Within PET-OMat-S (machine-learned potential), monoclinic ordered GeSn₁.₅Si₀.₅N₄ [No. 8] is found to have a Hill-averaged shear modulus GH of 123.6 GPa, a Young's modulus E in the Hill approximation of 302.1 GPa, a highest Γ-point phonon frequency of the simulation cell of 799.3 cm⁻¹ and an E_mix (ref. GeSi₂N₄ and GeSn₂N₄, both R3m) of 57.44 meV/atom.
orthorhombic ordered Mg₀.₂₅Zn₀.₇₅F₂ [No. 71] was studied in SevenNet-l3i5+D3(BJ) (machine-learned potential), where its Hill-averaged shear modulus GH equals 35.78 GPa, its Young's modulus E in the Hill approximation equals 96.07 GPa, its highest Γ-point phonon frequency of the simulation cell equals 499.8 cm⁻¹, its E_mix (ref. MgF₂ and ZnF₂, both P42/mnm) equals 3.371 meV/atom, its Poisson's ratio (Voigt–Reuss–Hill average) equals 0.343 and its vL (polycrystal) equals 5.840 km/s.
InAl2GaAs2Sb2 [Pm] was studied in PET-OMAD-S (machine-learned potential), where its Hill-averaged shear modulus GH equals 27.00 GPa, its Young's modulus E in the Hill approximation equals 69.50 GPa, its highest Γ-point phonon frequency of the simulation cell equals 343.9 cm⁻¹ and its E_mix (ref. InGa₃As₂Sb₂ and InAl₃As₂Sb₂, both Pm) equals 3.670 meV/atom.
Within GGA-PBEsol, cubic ordered In₀.₂₅Ga₀.₇₅Sb [No. 215] (remark: doubtful: the k-mesh, or the interpolation on it, may be too coarse) is found to have a Hill-averaged shear modulus GH of 16.75 GPa, a Young's modulus E in the Hill approximation of 45.10 GPa, a Poisson's ratio (Voigt–Reuss–Hill average) of 0.347, a calculated Vickers hardness (empirical relation) of 2.529 GPa, a vL (polycrystal) of 3.569 km/s and a transverse elastic wave velocity in the polycrystal of 1.730 km/s.
orthorhombic ordered Rb₀.₅K₀.₅CuO₂ [No. 38] was studied in GGA-PBEsol, where its Hill-averaged shear modulus GH equals 15.99 GPa, its Young's modulus E in the Hill approximation equals 41.87 GPa, its Poisson's ratio (Voigt–Reuss–Hill average) equals 0.309, its vL (polycrystal) equals 4.018 km/s, its transverse elastic wave velocity in the polycrystal equals 2.112 km/s and its θD from the mean sound velocity equals 266.9 K.
Within PET-OMat-S (machine-learned potential), monoclinic FeNi₂C [No. 9] is found to have a Hill-averaged shear modulus GH of 70.32 GPa, a Young's modulus E in the Hill approximation of 188.7 GPa, a highest Γ-point phonon frequency of the simulation cell of 651.0 cm⁻¹ and an E_mix (ref. Ni₃C and Fe₃C, both R3̄c) of 35.46 meV/atom.
Within PET-MAD-S 1.6 (machine-learned potential), CuInTe2 [P3m1] is found to have a Hill-averaged shear modulus GH of 17.17 GPa, a Young's modulus E in the Hill approximation of 45.73 GPa, an elastic stiffness c11 of 72.23 GPa, an elastic stiffness c12 of 35.90 GPa, an elastic stiffness c13 of 25.20 GPa and an elastic stiffness c33 of 90.65 GPa. When CuInTe2 (chalcopyrite, I-42d) is measured, the Young's modulus is 64 GPa (ultrasound).
Ti3MoN2 [Imm2] was studied in PET-OMat-S (machine-learned potential), where its Hill-averaged shear modulus GH equals 76.66 GPa and its Young's modulus E in the Hill approximation equals 201.2 GPa.